* elemental silicon (Fd-3m, No. 227), Pt dopant at an Si lattice site, 1/2⟨110⟩{001} Lomer edge dislocation,, Burgers vector 1/2⟨110⟩, line along ⟨110⟩, glide plane (001), core structure: 5/7 ring, one defect per 15.4 Å of line: HSE06 on r²SCAN geometries (remark: the same calculation in r2SCAN missed its lab check; the crystal between the cell's cores is strongly sheared) binding energy to the dislocation (positive if they attract, Fermi level 0.23 eV above the valence band) 1.09 eV, binding energy to the dislocation (positive if they attract, Fermi level 0.93 eV above the valence band) 1.17 eV
* a-InGaZnO (In:Ga:Zn = 1:1:4), In atom (bonded to 6 O; 3.64 Å from the defect) at an O vacancy (charge 0; the missing O was bonded to 1 Ga and 2 Zn; nearest metals Zn at 1.5 Å, Ga at 1.6 Å, Zn at 1.8 Å, Zn at 3.4 Å and In at 3.6 Å): r2SCAN (remark: not checked against measurements; a learned potential made the glass; with the core hole its sign may differ) initial-state In 1s binding-energy shift (relative to its element's mean in the defect-free film) -0.07 eV, initial-state In 1s binding-energy shift (relative to the same atom without the defect) -0.10 eV
* S substituting for Ti at the (011) twin boundary in C54 TiSi2, 0.88 at./nm² of solute, a < b < c: r²SCAN + Landauer transport (remark: this method missed its lab check on pure metals' clean boundaries; may not be converged) specific resistance added to the clean boundary's 0.329 fΩ m², specific resistance 1.16 fΩ m², mean electron reflection probability 41.5 %, Landauer conductance per area 0.3585 ×10¹⁵ S/m²
* the gas-phase reaction PtF3 → PtF2 + F: ωB97M-V//PBE0-D3(BJ) (remark: not checked against measurements; spin-orbit coupling is treated only roughly) bond dissociation enthalpy at 298 K 222.4 kJ/mol, Gibbs energy of reaction at 298 K and 1 bar 192 kJ/mol, Gibbs energy of reaction at 500 K and 1 bar 171 kJ/mol, Gibbs energy of reaction at 700 K and 1 bar 149 kJ/mol
* gaseous TeMeBr, name: bromo(methyl)tellurium: ωB97X-D3(BJ) Te-C distance 2.119 Å, Te-Br distance 2.472 Å, Br-Te-C angle 95 degrees
* bare Mo(110) slab, reaction Mo(NMe2)4 → Mo(NMe2)3* + NMe2* (Mo(NMe2)4 = tetrakis(dimethylamido)molybdenum) at a full inhibitor layer of acetylacetone (enol) (bound by Hacac → C5H7O2* + ½ H2; 3.3 per nm²), less one molecule per cell,, 1.54 nm² supercell, gas pressure 10 Pa: transition-state theory on rev-vdW-DF2//r²SCAN+rVV10 (remark: not checked against measurements; a product has no bond to the surface, and might desorb; a structure isn't fully relaxed; from a constrained structure, not a true saddle; the product can fall back, so it assumes a further step that takes 1 s; with estimated vibrations) log10 of the net rate per site in s⁻¹, ignoring competing reactions (150 °C) -19.1, log10 of the net rate per site in s⁻¹, ignoring competing reactions (250 °C) -18.7, log10 of the net rate per site in s⁻¹, ignoring competing reactions (350 °C) -18.5
* HCl/hydroxylated In2O3(111) (bixbyite, 4.5 HCl per nm² adsorbed on a surface with 3.4 bridging OH per nm²), reaction HCl(g) → HCl(surface, split or whole), lateral cell area of 1.78 nm²: rev-vdW-DF2//r²SCAN+rVV10 (remark: not checked against measurements; a rebuilt layer, which a real surface needn't reach) mean reaction energy (from zero up to this coverage) -1.38 eV, mean reaction energy (from 3.4 per nm² up to this coverage) -1.10 eV
* free pair of neutral nitrogen and iodine atoms, lowest potential curve found, separated-atom asymptote set to zero: scalar-relativistic LDA (remark: not checked against measurements) interaction energy (0.5 Å apart) 772.7 eV, interaction energy (0.6 Å apart) 438.1 eV, interaction energy (0.7 Å apart) 262.1 eV, interaction energy (0.8 Å apart) 165.2 eV, interaction energy (0.9 Å apart) 106.9 eV, interaction energy (1 Å apart) 66.62 eV
* complex formation in water (C6H5O3⁻ + [Fe(H2O)6]³⁺ ⇌ [Fe(C6H5O3)(H2O)4]²⁺ + 2 H2O), ligand, in any protonation state: maltolate: LC-ωPBE-D3(BJ)/SMD//B3LYP-D4 with no outer waters (remark: the same calculation in ωB97M-V/SMD missed its lab check; the method's mean absolute error on like measurements is 8.8 log units) log10 of the binding constant at 25 °C 30.6
* a-InGaZnO (In:Ga:Zn = 2:1:2), O atom (bonded to 1 In, 2 Ga and 1 Zn; 3.73 Å from the defect) at interstitial H (charge +1; as a hydroxyl; nearest metals Ga at 2.3 Å, Zn at 2.4 Å, Ga at 2.5 Å, Ga at 2.9 Å and In at 3.3 Å): r2SCAN (remark: such values missed their lab check; a learned potential made the glass; includes a lasting rearrangement of the glass) quadrupole coupling C_Q of ¹⁷O 3.30 MHz, field-gradient asymmetry η 0.52
* the aqueous cleavage of the Si-Si bond of Si(OH)3-SiH3 (a cluster model of silicon) by OH⁻, 3 further explicit waters, etchant at 1 mol/L, associative path: r²SCAN-D4/SMD//B3LYP-D4 (remark: this method missed its lab check) Gibbs energy barrier at 25 °C (largest rise from the reactants or any minimum reached first) 49.3 kJ/mol, log10 of the Eyring rate per bond in s⁻¹ (25 °C, 1 mol/L of etchant) 4.1
* the gas-phase dissociation SiH⁺ → Si + H⁺: ωB97M-V//ωB97X-D3(BJ) (remark: not checked against measurements) dissociation energy at 0 K 8.82 eV
* hydroxylated monoclinic HfO2(-111) surface (2.3 terminal OH/nm², 2.3 bridging OH/nm²), C atom (bonded to 2 H and 2 C; one of 2 alike) of intact adsorbed tricarbonyl(1,3-cyclohexadiene)ruthenium, 0.76 nm⁻² coverage: PBEsol ΔSCF on r²SCAN+rVV10 geometries (remark: not checked against measurements) core-level C 1s binding-energy shift (relative to C bonded to 2 H and 2 C in gaseous Ru(chd)(CO)3) -0.18 eV
* low-density amorphous InGaZnO4 (5.53 g/cm³), In atom (with a share of the trapped electrons; neighbours O at 2.11 and 2.26 Å; nearest metal Ga at 2.91 Å; 2.31 Å from the defect) at an O vacancy holding one H (charge -1; as H on metal; the missing O was bonded to 1 In, 1 Ga and 2 Zn; nearest metals Zn at 1.9 Å, Ga at 1.9 Å, In at 2.3 Å, Zn at 2.4 Å and Ga at 3.5 Å): r²SCAN ΔSCF (remark: not checked against measurements; a learned potential made the glass; it may ionize in a larger cell; metals trap two of the electrons, and in HSE06 such forms are almost never as stable as charge +1; without the cell's charged background, about 0.2 eV higher per unit of positive charge) core-level In 3d binding-energy shift (relative to its element's mean in the defect-free film) -0.49 eV
* carbon substituted for silicon near the interface of SiO2 with the (1-100) face of 4H-SiC, 4H-SiC region, 2.0 Å from interface no. 1, 4 C in the site's first coordination shell: r2SCAN (remark: one site in one model; shallow levels aren't counted) stable charge with the Fermi level at the VBM of 4H-SiC 1 e, stable charge with the Fermi level at the CBM of 4H-SiC -1 e
* solid Gd(C12H22NO2)3 (C12H22NO2 has SMILES CCC(C=C([O-])C(C)(C)C)=NCCOC), P-1 molecular solid, 2 f.u. in each primitive cell, hypothetical packing borrowed from the analogous neodymium compound: rev-vdW-DF2 mean Gd-O bond length 2.435 Å, mean Gd-N bond length 2.521 Å, shortest intermolecular H-H contact 1.89 Å, shortest intermolecular C-H contact 2.68 Å, shortest intermolecular C-C contact 3.43 Å, shortest intermolecular Gd-C contact 4.07 Å
* gas-phase reaction Si(CH3)3(NHSi(CH3)3) + SiH(OSiH3)3 → SiH(CH3)3 + Si(CH3)3(NHSi(OSiH3)3), second reactant: a molecular model of a hydride; surface modeled: silica: ωB97M-V//ωB97X-D3(BJ) (remark: not checked against measurements) reaction enthalpy at 298 K -22.7 kJ/mol, Gibbs energy of reaction at 100 °C and 1 bar -19.6 kJ/mol, Gibbs energy of reaction at 200 °C and 1 bar -18.5 kJ/mol, Gibbs energy of reaction at 300 °C and 1 bar -17.3 kJ/mol, Gibbs energy of reaction at 400 °C and 1 bar -16.0 kJ/mol
* gas-phase reaction Co(dmp)2 → Co(dmp) + dmp, dmp: 3-dimethylaminopropyl: ωB97M-V//PBE0-D3(BJ) (remark: not checked against measurements; a ground state's spin is unsure) bond dissociation enthalpy at 298 K 308.9 kJ/mol, Gibbs energy of reaction at 298 K and 1 bar 232 kJ/mol, Gibbs energy of reaction at 500 K and 1 bar 180 kJ/mol, Gibbs energy of reaction at 700 K and 1 bar 128 kJ/mol
* gaseous CF4, name: carbon tetrafluoride: ωB97X-D3(BJ) zero-point energy 0.467 eV, lowest harmonic wavenumber 430 cm-1, highest harmonic wavenumber 1289 cm-1
* H2 interstitial in amorphous Ga-Zn oxide with a cation ratio of Ga:Zn = 1:5: r2SCAN (remark: a learned potential made the glass; not checked against measurements) standard deviation over sites beside voids of the lowest single-hop barrier (charge 0, from H2 to one H on metal and a hydroxyl) 0.21 eV, standard deviation over sites beside voids of the lowest single-hop barrier (charge 0, H2 moves to another place) 0.27 eV
* a-Al2O3 with a surface OH coverage of 7.2 per nm², reaction O-H* + MoO2Cl2 → O-MoO2Cl* + HCl at a full inhibitor layer of aniline (bound by aniline + OH* → C6H6N* + H2O; 4.5 per nm²), 1.11 nm² supercell, gas pressure 10 Pa: transition-state theory on optB88-vdW//r²SCAN+rVV10 (remark: not checked against measurements; an unconfirmed saddle; one patch of a glass that a learned potential made; the slab has a lower form; with estimated vibrations) log10 of the net rate per site in s⁻¹, ignoring competing reactions (250 °C) -15.4, log10 of the net rate per site in s⁻¹, ignoring competing reactions (400 °C) -12.0, log10 of the net rate per site in s⁻¹, ignoring competing reactions (550 °C) -9.8
* clean NiSi(010) surface (indexed in Pnma with b as the shortest axis), Ru atom (in O3Ru; bonded to 3 O, and to 3 Si and 2 Ni of the surface) of reacted RuO4 (split into O3Ru (on Ni and Si) and O (on Si)), 0.89 nm⁻² coverage: PBEsol ΔSCF on r²SCAN+rVV10 geometries (remark: its lab check passed, but had no case like this; the thin slab distorts; the surface is metastable, as it has a lower form; its calibration, in a metal, may not carry over; other products may be lower; less sure for a transition metal in a compound) core-level Ru 3d5/2 binding energy (from the Fermi level, calibrated to one measured line) 280.10 eV
* surface Al vacancy on Al/Ru-terminated RuAl(211) (CsCl structure), unreconstructed: PBEsol (remark: not checked against measurements; its lowest form is Ru vacancy plus Ru on Al's site; this ideal face wouldn't be stable in equilibrium; uses lower magnetic states in which it wasn't relaxed) effective formation energy (against the bulk, stoichiometric crystal at 300 °C) 0.17 eV
* N,N'-diisopropyl-N'',N''-dimethylguanidine adsorbed on bare Cu(111), associative (non-dissociative) adsorption at 0.67 nm⁻²: r²SCAN+rVV10 deformation energy of the surface 0.13 eV, deformation energy of the adsorbate 0.85 eV, interaction energy of the deformed adsorbate and surface -2.41 eV, nonlocal dispersion term of the adsorption energy -0.85 eV